harmonic transition-state theory on r2SCAN+rVV10//rev-vdW-DF2 predicts that the reaction Sc(C2H5)Cp2* + H* → ScCp2* + C2H6* on Al/Sc-terminated Al3Sc(111) (remark: the same calculation in rev-vdW-DF2 missed its lab check on barriers) has a log10 k_fwd (s⁻¹ per site, unit coverages) at 200 °C of 2.0, a log10 k_fwd (s⁻¹ per site, unit coverages) at 300 °C of 4.0, a log10 k_fwd (s⁻¹ per site, unit coverages) at 400 °C of 5.4 and a log10 of the backward rate constant in site⁻¹ s⁻¹ at 300 °C and unit coverages of -2.0.
harmonic transition-state theory on r2SCAN+rVV10//rev-vdW-DF2 gives CCO* → CO* + C* on Ir(111) (remark: the same calculation in rev-vdW-DF2 missed its lab check on barriers) a log10(k_f/s⁻¹) at 200 °C of 8.8, a log10(k_f/s⁻¹) at 300 °C of 9.4, a log10(k_f/s⁻¹) at 400 °C of 9.9 and a log10 of the backward rate constant in site⁻¹ s⁻¹ at 300 °C and unit coverages of 0.8.